Simulation summary

amorphous In-Zn oxide (In:Zn = 1:2), Zn atom (bonded to 4 O; 3.67 Å from the defect) at an O vacancy holding one H (charge +1; as H on metal; the missing O was bonded to 4 Zn; nearest metals Zn at 1.8 Å, Zn at 1.8 Å, Zn at 2.0 Å, Zn at 2.4 Å and Zn at 3.1 Å) by LAK on r2SCAN geometries (remark: such values missed their lab check; a learned potential made the glass) -> quadrupole coupling C_Q of ⁶⁷Zn -12.7 MHz
Ru in Fm-3m, under a constant hydrostatic pressure of 8 GPa, in tension along [100], other stresses relaxed, stress and strain counted from the hydrostatic state by DFT (r2SCAN) -> stiffness of the softest long-wavelength acoustic wave (at 7.5% tensile strain) 130.3 GPa
In-Ga-Zn oxide (amorphous, 2:1:1 metal atomic ratio), Ga atom (bonded to 4 O; 3.63 Å from the defect) at an O vacancy with one H 2.6 Å away (charge -1; as H on metal; the missing O was bonded to 1 In, 1 Ga and 2 Zn; the metals nearest to the vacant site are Ga at 1.6 Å, In at 1.7 Å, Zn at 2.2 Å, Zn at 2.3 Å and Zn at 3.6 Å) by DFT (r2SCAN) (remark: such values missed their lab check; a learned potential made the glass; metals trap two of the electrons, and in HSE06 such forms are almost never as stable as charge +1) -> quadrupole coupling C_Q of ⁷¹Ga 12.3 MHz, field-gradient asymmetry η 0.66
V_O+NH near the interface of amorphous Al2O3 on amorphous In3GaZn2O8, 0.4 Å into the amorphous In3GaZn2O8 from interface 1 by hybrid DFT (HSE06) (remark: one site in one model; a metastable level; the glass itself may hold the carrier; the passivant doesn't stay bonded at the defect; includes a wider rearrangement of the stack; its depth differs with its charge; this method missed its lab check) -> transition level above valence band of amorphous In3GaZn2O8 (+4/+3) 0.87 eV
first transition state in the aqueous cleavage of the Si-O bond of Si(CF3)(OH)2-OSiH3 (a cluster model of a low-k film or a silane's monolayer) by F⁻, 3 further explicit waters, etchant at 1 mol/L, associative path; at this point: Si-F forms by ωB97M-V/SMD//B3LYP-D4 -> Si-O Wiberg bond order (bond to the leaving group) 0.71, intrinsic atomic orbital charge on the central Si 1.77 e, intrinsic atomic orbital charge on the leaving O -1.01 e, Si-F Wiberg bond order (forming bond) 0.14
c-Si, Se(Si)-In(Si), charge 0, spin 1/2, about C3v symmetry, nucleus: Si with 4 Si at 2.35 to 2.36 Å, 5.82 Å from the atom with the most spin, mean of 6 alike by r2SCAN on HSE06 geometries (remark: probably depends on the cell's size; the isotropic part lacks core polarization) -> isotropic ²⁹Si hyperfine coupling a -19.4 MHz, axial ²⁹Si hyperfine coupling b (A∥ = a + 2b) -0.59 MHz
the reaction Rh(hfac)(CO)2(g) + 5/2 H2(g) → Rh(s) + 2 CF3CHO(g) + 2 CO(g) + CH4(g), hfac: hexafluoroacetylacetonate by ωB97M-V with measured sublimation enthalpies (remark: this method missed its lab check) -> reaction enthalpy at 298 K -0.15 eV
H-terminated Si0.5Ge0.5(100)-(2×1) with one H per dimer atom, etch step (*Ge)(*Si)(*SiH)Ge(OH) + H2O(g) + H2O(g) → (*Si)(*SiH)Ge(OH)2 + *GeH + H2O(g) (H2O breaking the Ge-Ge back bond, with a second H2O as the proton's relay), at the Ge that starts bonded to O at 1.81, Si at 2.40, Si at 2.47 and Ge at 2.45 Å, whose 2.45 Å bond breaks, 1.22 nm² cell by r2SCAN+rVV10 (remark: one random arrangement of the alloy) -> length of the new Ge-O bond in the product 1.80 Å, length of the new Ge-H bond in the product 1.53 Å
SiH2I2* → SiHI2* + H* step on Si-terminated CoSi2(111) at an acetylacetonate (acac) precoverage of 3.4 nm⁻², 1.49 nm² cell, acac: acetylacetonate by rev-vdW-DF2 (remark: this method missed its lab check on clean surfaces' barriers; the layer has a lower arrangement that the search missed; the surface itself rearranges; counts from the reactant's rearranged layer; the top may be too high, as its layer is in a higher form than the reactant's; the clean surface's cell may differ in width; the clean surface's value is doubtful) -> energy of the transition state less that on the clean surface, both relative to the gas 1.15 eV
C on O's site with added H near the interface of amorphous SiO2 on amorphous InGaZnO4 (model 2), 6.6 Å into the amorphous InGaZnO4 from interface 1 by DFT (r2SCAN) (remark: one site in one model; includes a wider rearrangement of the stack; an unsure charge correction; the passivant doesn't stay bonded at the defect; its depth differs with its charge; not checked against measurements) -> binding energy (positive if bound) relative to a free H atom (Fermi level at the VBM of amorphous InGaZnO4) 4.81 eV, binding energy (positive if bound) relative to a free H atom (Fermi level at mid-gap of amorphous InGaZnO4) 4.05 eV, binding energy (positive if bound) relative to a free H atom (Fermi level at the CBM of amorphous InGaZnO4) 3.30 eV
self-trapped holes (a peroxide at charge +2) in amorphous InGaZnO4 (cooled at 3 K/ps) by HISS (remark: a learned potential made the glass; not checked against measurements, and a related check on crystals missed) -> standard deviation over sites at the top of the valence band of the transition level above valence band (+2/0) 0.13 eV
beta-Si3N4, Mg(Si)-Al(Si), charge 0, spin 1/2, about C1 symmetry, nucleus: N with 2 Si at 1.73 Å and 1 Mg at 2.05 Å, with the most spin by DD-PBE0 on HSE06 geometries -> isotropic ¹⁴N hyperfine coupling a 21.2 MHz, axial ¹⁴N hyperfine coupling b (A∥ = a + 2b) 34.1 MHz, quadrupole coupling eQVzz/h of ¹⁴N 4.44 MHz, net spin on the atom (in its Voronoi cell) 0.716 electrons
two-layer HfSSe on HfSe2 heterostructure in the AbC BaC stacking, with S-Hf-Se sequence from the bottom in the top layer, sites lettered from the bottom, anions in capitals, strained to a common lattice by rev-vdW-DF2 with spin-orbit coupling (remark: not checked against measurements) -> calculated band gap 0.20 eV
the reaction SiH3CH3* → CH3* + SiH3* on Ru/Si-terminated CsCl-type RuSi(110) precovered with 7.2 Cl per nm², 0.97 nm² cell by r2SCAN+rVV10//rev-vdW-DF2 (remark: the same calculation in rev-vdW-DF2 missed its lab check on clean surfaces' barriers; the layer rearranges into a higher form than its reference, and a lower one may exist; the barrier may be too high, as the path starts above the reactants' lowest state; the surface itself rearranges) -> activation barrier from the adsorbed reactant 1.61 eV
(100) face of bare copper, ordered monolayer of the alcohol C4H10O (R-OH → RO* + ½ H2, R = butyl) by optB88-vdW on rev-vdW-DF2 geometries (remark: not checked against measurements; a small difference, which magnifies errors) -> reaction energy per added molecule (on going from 3.94 to 4.51 per nm², negative if favourable) -1.2 eV, reaction energy per added molecule (on going from 4.51 to 5.26 per nm², negative if favourable) -0.9 eV
baddeleyite (ZrO2), v(O)-Ti(Zr), charge 0, spin 1, on the O site with 3 Zr at a mean 2.09 Å, about C1 symmetry, nucleus: O with 4 Zr at 2.13 to 2.31 Å, 6.09 Å from the atom with the most spin by hybrid DFT (HSE06) -> net p spin on the atom (in its PAW sphere) 0.005 electrons
formation of IrH2(CH3O)(CO)3 from IrH(CO)3 and CH3OH by gas-phase oxidative addition by ωB97X-D3(BJ) -> Hirshfeld charge on the Ir in the product 0.12 e
non-crystalline In-Zn oxide of metal composition In:Zn = 1:3, Zn atom (bonded to 4 O; 3.92 Å from the defect) at an O vacancy with one H 3.2 Å away (charge -1; as H on metal; the missing O was bonded to 4 Zn; the metals nearest to the vacant site are Zn at 1.5 Å, Zn at 1.6 Å, Zn at 2.0 Å, Zn at 2.7 Å and Zn at 3.2 Å) by LAK on r2SCAN geometries (remark: such values missed their lab check; a learned potential made the glass; it may ionize in a larger cell; metals trap two of the electrons, and in HSE06 such forms are almost never as stable as charge +1) -> quadrupole coupling C_Q of ⁶⁷Zn 19.6 MHz
Ga-doped ZnTe (F-43m, 6.25% of Zn sites substituted, 1.1×10²¹ cm⁻³), periodic array of neutral dopants, at the undoped r2SCAN+rVV10 lattice, no spin-orbit coupling by LAK on r2SCAN geometries (remark: not checked against measurements; its carriers are neither clearly free nor bound) -> calculated mean energy of the majority-spin impurity band in the gap (above the valence band edge) 1.62 eV, calculated bottom of the majority-spin impurity band in the gap (above the valence band edge) 1.28 eV, calculated top of the majority-spin impurity band in the gap (above the valence band edge) 1.70 eV, filling of the majority-spin impurity band in the gap 100 %, share on Ga of the majority-spin impurity band in the gap 30 %, share on Ga's neighbors of the majority-spin impurity band in the gap 50 %
rutile GeO2, v(Ge)-Si(Ge), charge -3, spin 1/2, about C1 symmetry, nucleus: Ge with 6 O at 1.85 to 1.96 Å, 3.66 Å from the atom with the most spin by DD-PBE0 on HSE06 geometries (remark: the isotropic part lacks core polarization) -> isotropic ⁷³Ge hyperfine coupling a 1.31 MHz, axial ⁷³Ge hyperfine coupling b (A∥ = a + 2b) -0.04 MHz
Si in place of one Ti atom 5.1 Å below the Si/Ti-terminated TiSi(210) surface, axes b < c < a by rev-vdW-DF2 -> height of Si above the clean surface's top atoms -5.43 Å, displacement of Si from the lattice site 0.54 Å, distance from Si to the nearest Si 2.30 Å, distance from Si to the nearest Ti 2.77 Å, Bader charge of Si -0.08 e, largest displacement of a host atom 0.20 Å
clean TiN(100), Si atom (bonded to 3 O and C, and to N of the surface) of intact adsorbed Si(nPr)(OMe)3, coverage 0.56 per nm² by PBEsol ΔSCF on r2SCAN+rVV10 geometries (remark: its lab check passed, but had no case like this; the hole is probably overscreened in this small cell) -> core-level Si 2p3/2 binding energy (from the Fermi level, calibrated to one measured line) 102.41 eV
m-HfO2(001), bare and reconstructed, then with O replaced by 2 Cl at 5.7 per nm², recoil ejection of HfCl from the surface, kick along the outward normal to the group HfCl as a whole, which has 2 Hf-O and 3 Hf-Cl bonds to the surface and whose Hf lies 2.26 Å below the highest atom, 1.06 nm² cell at 0 K, one trajectory after a recoil of 10.42 eV, the departing fragment being the kicked atoms with any ligands that hung on them, less any that have broken away by r2SCAN molecular dynamics (remark: may be off, as the trajectory didn't conserve energy well) -> kinetic energy of the departing fragment along the normal (at 344.74 fs) 0.35 eV, kinetic energy of the departing fragment along the normal (at 553.18 fs) 0.05 eV, kinetic energy of the departing fragment along the normal (at 734.17 fs) 0.29 eV, kinetic energy of the departing fragment along the normal (at 863.11 fs) 0.13 eV, kinetic energy of the departing fragment along the normal (at 960.09 fs) 0.37 eV
BN in F-43m, Si(B)-C(B), charge +1, spin 1/2, about Cs symmetry, nucleus: B with 4 N at 1.54 to 1.57 Å, 2.32 Å from the atom with the most spin, mean of 2 alike by hybrid DFT (HSE06) (remark: this charge is never the stable one) -> quadrupole coupling eQVzz/h of ¹¹B 0.42 MHz, field-gradient asymmetry η 0.41, net spin on the atom (in its Voronoi cell) 0.021 electrons, net s spin on the atom (in its PAW sphere) 0.004 electrons, net p spin on the atom (in its PAW sphere) 0.007 electrons